Within harmonic transition-state theory on optB88-vdW//rev-vdW-DF2, the reaction CCCHCHO* + O* → CCCHCO* + OH* on the Rh(100) surface (remark: the same calculation in rev-vdW-DF2 missed its lab check on barriers) is found to have a log10 of the forward rate constant in s⁻¹ (200 °C, per site at unit coverages) of -2.1, a log10 of the forward rate constant in s⁻¹ (300 °C, per site at unit coverages) of 0.5, a log10 of the forward rate constant in s⁻¹ (400 °C, per site at unit coverages) of 2.3 and a log10 of the backward rate constant in s⁻¹ (300 °C, per site at unit coverages) of -0.3.
The etch step (*Ge)2GeF2 + Cl(g) → (*Ge)GeClF2 + *Ge• (Cl• breaking the Ge-Ge back bond; once the site has reacted with 1 F2) on Ge(111) terminated with one F per outermost Ge atom (1.25 nm² surface cell) was studied in rev-vdW-DF2//r2SCAN+rVV10 (remark: not checked against measurements; an adsorbed atom starts beneath the surface; the path was followed in a higher electronic state; without the halogen atom's spin-orbit coupling), where its reaction energy (from the separated reactants to the product) equals -2.05 eV.
Within r2SCAN+rVV10, the band of the antisymmetric deformation of CH3 bonded to C (4 modes per cell) at the reacting site after the step Ru(dmbd)(CO)3 → Ru(dmbd)(CO)2* + CO* (dmbd = 2,3-dimethylbutadiene) on clean (110) surface of molybdenum (cell area 1.1 nm²) (remark: the product may have lower forms) is found to have a share of the named motion in the band of 79 %.
A free-standing (0001) slab, 2.4 nm thick, of tantalum disilicide (#180) (11 atomic layers thick, [11-20] transport direction, T = 300 K) was studied in r2SCAN (remark: not checked against measurements), where its ballistic conductance per width equals 12.5 G₀/nm, its ballistic conductance per cross-sectional area equals 0.403 ×10¹⁵ S/m², its ratio to the bulk's ballistic conductance per area equals 1.08 and its ratio to the bulk's conductivity (at the same constant relaxation time) equals 0.790.
The reaction HCl(g) → Cl(surface) + 1/2 H2(g) on RuAl(110) + 16.0 Cl/nm² (adsorbed on the bare surface) (1.00 nm² surface cell) was studied in rev-vdW-DF2//r2SCAN+rVV10 (remark: r2SCAN+rVV10 missed its lab check; a rebuilt layer, which a real surface needn't reach; r2SCAN+rVV10's magnetism here may be an artefact), where its mean reaction energy (from zero up to this coverage) equals -0.97 eV.
Within HSE06, the (C_O + C_Al) complex in corundum (aluminum oxide) (lowest-energy structure taken separately for each charge) (remark: not checked against measurements) is found to have a transition level above valence band (-1/-3) of 5.74 eV, a pressure coefficient of the transition level's height above the valence band (-1/-3) of 37 meV/GPa and a pressure coefficient of the transition level's depth below the conduction band (-1/-3) of 14 meV/GPa.
Cu on Ga's site at the Ga core of the 30° Shockley partial in GaSb (F-43m) (Burgers vector 1/6⟨112⟩, line along ⟨110⟩, glide plane (111), core structure: glide set, with its core atoms paired along the line, one defect per 17.3 Å of line) was studied in HSE06 on r2SCAN geometries (remark: the same calculation in r2SCAN missed its lab check in Si; an electronic state is unsure), where its binding energy to the dislocation (positive if they attract, Fermi level 0.1 eV above the valence band) equals 0.75 eV and its binding energy to the dislocation (positive if they attract, Fermi level 0.69 eV above the valence band) equals -0.03 eV.
Within optB88-vdW//rev-vdW-DF2, the reaction Ru(C6H6)(chd)* → Ru(cyclo[CH2CHCHCHCHCH])(C6H6)* + H* on Ru(10-11) (chd: 1,3-cyclohexadiene) (remark: the same calculation in rev-vdW-DF2 missed its lab check) is found to have an activation barrier from the adsorbed reactant of 0.89 eV and an energy of the transition state relative to the gas-phase reactant of -0.99 eV.